Calculated properties

At the r2SCAN+rVV10 level, cobalt diselenide [P-3m1] shows a lattice constant a of 3.449 Å, a lattice constant c of 5.174 Å, a density of 6.756 g/cm³, a mean distance to the nearest neighbour of 2.354 Å and a mean spacing of the layers of 5.174 Å. Measurements on CoSe2 (trogtalite, Pa-3) find a density of 7.12 g/cm³ (calculated from X-ray cell).
At the r2SCAN+D3(BJ) level, an As<sub>S</sub> center (site 1 of 8) in TaW<sub>2</sub>MoS<sub>8</sub> [Cm] (1 in 32) shows a lattice constant a of 25.04 Å, a lattice constant b of 3.220 Å, a lattice constant c of 5.578 Å, a mean distance from the doped site to its 3 nearest neighbours of 2.538 Å and a change in volume per atom of 0.046 %.